Calculated properties

An O atom (bonded to 2 In, 1 Ga and 1 Zn; to 1 In, 1 Ga and 1 Zn without the defect; 3.44 Å from the defect) at an O vacancy with one H 2.1 Å away (charge -1; as H on metal; the missing O was bonded to 3 In; the metals nearest to the vacant site are In at 1.8 Å, In at 2.1 Å, In at 2.5 Å, In at 3.7 Å and In at 3.7 Å) in a-In–Ga–Zn–O with cation ratio In:Ga:Zn = 3:1:2 was studied in r²SCAN (remark: not checked against measurements; a learned potential made the glass; the structure isn't a minimum in HSE06; it may ionize in a larger cell; metals trap two of the electrons, and in HSE06 such forms are almost never as stable as charge +1; without the cell's charged background, about 0.2 eV higher per unit of positive charge; with the core hole its sign may differ), where its initial-state ΔBE(O 1s) vs. the O mean in the defect-free film equals -0.21 eV and its defect-induced initial-state shift in the O 1s binding energy of the same atom equals 0.13 eV.
An O atom (bonded to 1 Ga and 3 Zn; 3.40 Å from the defect) at an O vacancy (charge 0; the missing O was bonded to 1 Ga and 3 Zn; nearest metals Zn at 1.5 Å, Ga at 1.7 Å, Zn at 2.2 Å, Zn at 2.2 Å and Zn at 3.3 Å) in amorphous Ga-Zn mixed oxide with a molar Ga-to-Zn ratio of 1:2 was studied in r²SCAN (remark: not checked against measurements; a learned potential made the glass; with the core hole its sign may differ), where its initial-state ΔBE(O 1s) vs. the O mean in the defect-free film equals 0.06 eV and its defect-induced initial-state shift in the O 1s binding energy of the same atom equals 0.02 eV.